YHfN2 (space group R-3m, no. 166) was studied in r2SCAN, where its magnetic moment equals 0.0 μ_B/atom.

TlTeS (space group P2_1, no. 4) was studied in r²SCAN+rVV10, where its magnetic moment equals 0.0 μ_B/atom.

Within r²SCAN+rVV10, Y3GeTe2 (space group Immm, no. 71) is found to have a magnetic moment of 0.0 μ_B/atom.

β-bismuth tetratitanate was studied in HSE06, where its magnetic moment equals 0.0 μ_B/atom.

Hg4CdTeSe4 (space group I-4m2) was studied in HSE06, where its magnetic moment equals 0.0 μ_B/atom.

Within r2SCAN, Zn4O3S (space group R3m, no. 160) is found to have a magnetic moment of 0.0 μ_B/atom.

Within r2SCAN, MoPt2-type VPt2 is found to have a magnetic moment of 0.0 μ_B/atom.

Within LDA, Pt2Te3 (space group R-3m) is found to have a magnetic moment of 0.0 μ_B/atom.

BaMgCrF7 (space group P2_1/c, no. 14) was studied in r²SCAN+U (remark: the magnetic order is undecided), where its magnetic moment equals 0.3 μ_B/atom.

Within r2SCAN, ScCrO3 (space group R3c) is found to have a magnetic moment of 0.0 μ_B/atom.

TiNiZn3 (space group Pm-3m) was studied in r2SCAN, where its magnetic moment equals 0.0 μ_B/atom.

Within r2SCAN, Sc2BiO (space group P4/nmm) is found to have a magnetic moment of 0.2 μ_B/atom.

Bi4Te2Se (space group R-3m, no. 166) was studied in r²SCAN+D4, where its magnetic moment equals 0.0 μ_B/atom.

Sr4Ta2O9 (space group P-3c1) was studied in r2SCAN, where its magnetic moment equals 0.0 μ_B/atom.

Within HSE06, Mg2GaSbN4 (space group Pmn2_1, no. 31) is found to have a magnetic moment of 0.0 μ_B/atom.

Within optB86b-vdW, Sr2H2Te (space group P-3m1, no. 164) is found to have a magnetic moment of 0.0 μ_B/atom.

Ta2SiC (space group P6_3/mmc, no. 194) was studied in r2SCAN, where its magnetic moment equals 0.0 μ_B/atom.

ScCrTeO6 (space group P-31c, no. 163) was studied in r²SCAN+U, where its magnetic moment equals 0.0 μ_B/atom.

Hf2Nb2C3 (space group C2/m, no. 12) was studied in r2SCAN, where its magnetic moment equals 0.0 μ_B/atom.

Within r2SCAN, Ag2HgSI2 (space group Cmc2_1, no. 36) is found to have a magnetic moment of 0.0 μ_B/atom.

PrRh6P4 (space group P-6) was studied in r2SCAN (remark: 4f moments left out), where its magnetic moment equals 0.0 μ_B/atom.

lautite (CuAsS) was studied in r2SCAN, where its magnetic moment equals 0.0 μ_B/atom.

Within HSEsol, CuCd2GaTe4 (space group I-42m, no. 121) is found to have a magnetic moment of 0.0 μ_B/atom.

NbSe2I2 (space group C2/m, no. 12) was studied in r²SCAN+rVV10, where its magnetic moment equals 0.0 μ_B/atom.

Pb6S5 (space group C2/m, no. 12) was studied in optB86b-vdW, where its magnetic moment equals 0.0 μ_B/atom.

Rb2PbO3 (space group Pnma, no. 62) was studied in r2SCAN, where its magnetic moment equals 0.0 μ_B/atom.

Y4CdGa3 (space group Imm2, no. 44) was studied in r2SCAN, where its magnetic moment equals 0.1 μ_B/atom.

La4Sn2I3 (space group P-3m1, no. 164) was studied in r²SCAN+rVV10, where its magnetic moment equals 0.0 μ_B/atom.

Within r2SCAN, Ca6Pt5 (space group Immm, no. 71) is found to have a magnetic moment of 0.0 μ_B/atom.

Within r2SCAN, AcHg2O (space group P2_1/m, no. 11) is found to have a magnetic moment of 0.0 μ_B/atom.

Zr8C4O3 (space group R-3m) was studied in r2SCAN, where its magnetic moment equals 0.0 μ_B/atom.

Rh4GaGe3 (space group R3) was studied in r2SCAN, where its magnetic moment equals 0.0 μ_B/atom.